Crystal; Space group; Case; Functional; Remark; Result
full-Heusler Co2FeAl; -; platinum atom occupying an iron lattice site, 1 of 8 replaced; r²SCAN; -; "mean density of states in a window of roughly ±0.4 eV centred on E_F 0.380 states/eV per atom; near-E_F spin polarization -5.13 %; net magnetic moment of the simulation cell (spin only) 38.07 μ_B; maximum site-projected spin moment 2.889 μ_B"
CuMn5S8; I-4m2, tetragonal; cadmium atom occupying a manganese lattice site (4-fold site), 1 of 10 replaced; r²SCAN-L; -; "mean density of states in a window of roughly ±0.4 eV centred on E_F 0.540 states/eV per atom; near-E_F spin polarization -65.34 %; net magnetic moment of the simulation cell (spin only) 13.05 μ_B; maximum site-projected spin moment 3.746 μ_B"
BaAu2InBi; I-4m2, tetragonal; cadmium atom occupying an indium lattice site, 1 of 5 replaced; optPBE-vdW; -; mean density of states in a window of roughly ±0.4 eV centred on E_F 0.510 states/eV per atom
Fe7B3; P6_3mc, hexagonal; neutral carbon at an interstitial site, periodic cell with 40 atoms; r²SCAN; -; "mean density of states in a window of roughly ±0.4 eV centred on E_F 0.474 states/eV per atom; near-E_F spin polarization -37.12 %; net magnetic moment of the simulation cell (spin only) 62.95 μ_B; maximum site-projected spin moment 2.678 μ_B"
ScZrCoSi2; C2/m, monoclinic; neutral missing zirconium atom, periodic cell with 30 atoms; r²SCAN; -; mean density of states in a window of roughly ±0.4 eV centred on E_F 0.567 states/eV per atom
PtSeTe; P3m1, trigonal; iron atom occupying a platinum lattice site (site 2 of 4), 6.25% Fe doping; rVV10; -; "mean density of states in a window of roughly ±0.4 eV centred on E_F 0.406 states/eV per atom; near-E_F spin polarization -7.76 %; net magnetic moment of the simulation cell (spin only) 0.688 μ_B; maximum site-projected spin moment 0.779 μ_B"
HfZrGe2; Pmc2_1, orthorhombic; -; optB88-vdW; -; mean density of states in a window of roughly ±0.4 eV centred on E_F 0.311 states/eV per atom
Mg7CuPb4; Fd-3m, cubic; distant pair; WC; -; mean density of states in a window of roughly ±0.4 eV centred on E_F 0.229 states/eV per atom
MnFe3Ni8; C2, monoclinic; -; r²SCAN; -; "mean density of states in a window of roughly ±0.4 eV centred on E_F 0.638 states/eV per atom; near-E_F spin polarization -55.47 %; maximum site-projected spin moment 3.625 μ_B"
Ti2NbZn; P4/mmm, tetragonal; -; r²SCAN+SOC; -; mean density of states in a window of roughly ±0.4 eV centred on E_F 0.962 states/eV per atom
FeCo2S4; I4_1/amd, tetragonal; -; r²SCAN+rVV10; -; mean density of states in a window of roughly ±0.4 eV centred on E_F 0.735 states/eV per atom
Ca5PdGa2; Fmmm; In substituting for Ga, 1 in 8; PBEsol; -; mean density of states in a window of roughly ±0.4 eV centred on E_F 0.774 states/eV per atom
Ge3C2; Imm2, orthorhombic; -; LDA; -; mean density of states in a window of roughly ±0.4 eV centred on E_F 0.068 states/eV per atom
Ca2RhGeSn; C2/m, monoclinic; neutral missing calcium atom (6-fold site), periodic cell with 30 atoms; r²SCAN; -; mean density of states in a window of roughly ±0.4 eV centred on E_F 0.454 states/eV per atom
La2Rh3AuGa4; P-4m2, tetragonal; -; r²SCAN+SOC; -; mean density of states in a window of roughly ±0.4 eV centred on E_F 0.705 states/eV per atom
Pt3Cu2Al10; C2/m, monoclinic; neutral aluminum-on-platinum antisite defect (site 1 of 2), periodic cell with 45 atoms; PBEsol; -; mean density of states in a window of roughly ±0.4 eV centred on E_F 0.333 states/eV per atom
Cr5MnSi2; P-4m2, tetragonal; neutral silicon-on-chromium antisite defect (site 2 of 2), periodic cell with 32 atoms; WC; -; mean density of states in a window of roughly ±0.4 eV centred on E_F 0.782 states/eV per atom
Au3Cu7; P-1; -; HLE17; -; mean density of states in a window of roughly ±0.4 eV centred on E_F 0.240 states/eV per atom
Mo3Ir; Pm-3n; Ga substituting for Mo, 1 in 24; HSE06; doubtful: the cells may differ in a second way, such as a distortion that only some of them made, so their differences needn't come from the stated change; mean density of states in a window of roughly ±0.4 eV centred on E_F 0.703 states/eV per atom
Ti2WTa2C5; R3m; neutral C vacancy (next to 3 Ta and 3 W), 40-atom cell; PBEsol; -; mean density of states in a window of roughly ±0.4 eV centred on E_F 0.330 states/eV per atom
V3TaNb2C6; P-1, triclinic; -; r²SCAN; -; mean density of states in a window of roughly ±0.4 eV centred on E_F 0.430 states/eV per atom
ZrIr2Ni; P4/mmm, tetragonal; -; LAK; -; mean density of states in a window of roughly ±0.4 eV centred on E_F 0.703 states/eV per atom
IrNi3Pd2; Amm2; -; MS-PBEl; -; "mean density of states in a window of roughly ±0.4 eV centred on E_F 1.054 states/eV per atom; near-E_F spin polarization -29.52 %; maximum site-projected spin moment 1.075 μ_B"
Ta2Se; P4/nmm, tetragonal; rhenium atom occupying a tantalum lattice site (14-fold site), 1 of 16 replaced; rVV10; -; mean density of states in a window of roughly ±0.4 eV centred on E_F 0.649 states/eV per atom